DFT results

Within ωB97X-D3(BJ), gaseous Ti(OiPr)⁺ (triplet, cation of: isopropoxotitanium) is found to have a ZPVE of 2.682 eV.